Calculated properties

PBE0@PBE predicts that a (11-20)-oriented surface of gallium nitride (GaN) (slab thickness = 4.8 Å) has an ionization energy of 6.8 eV. In the lab, GaN (P63mc) shows an ionisation energy of 7.5 eV (p-type; sum of electron affinity and band gap). PBEsol predicts that P substituting for Si in ZrPtSi (space group F-43m) (1 in 8) has a unit-cell edge length a of 6.068 Å, a mean dopant–neighbour distance over the 4 closest atoms of 2.658 Å and an atomic volume change ΔΩ/Ω_0 of -0.018 %. HSE06@PBE predicts that the (001) surface of CaSeO4 (space group I41/a) (5.8 Å film) has a calculated lowest direct bandgap of 5.660 eV. SevenNet-l3i5 (machine-learned potential) gives F_O in η-Pd2Zr4O (sublattice concentration 1/4) a substitution energy E_sub of 1.1 eV. PBEsol predicts that a (100)-oriented surface of CaNi2Ge2 (calcium nickel germanide) (space group I4/mmm) (slab thickness = 6.1 Å) has an average nearest-neighbor distance ⟨d_NN⟩ of 2.424 Å, a z_max − z_min of the slab's atomic positions of 4.265 Å and a minimum nearest-neighbour distance of 2.236 Å. RPBE+D3 predicts that Al2GaPAs2(100) surface (space group Imm2) (slab thickness = 8.0 Å) has a calculated band gap of 1.3 eV. r2SCAN predicts that half-Heusler yttrium platinum antimonide(110) surface (slab thickness = 11.5 Å) has an electron work function of 3.6 eV. PBE gives the (100) surface of TiMoN (space group I-4m2) (8.5 Å film) an average nearest-neighbor distance ⟨d_NN⟩ of 2.051 Å, a z_max − z_min of the slab's atomic positions of 6.895 Å and a minimum nearest-neighbour distance of 1.998 Å.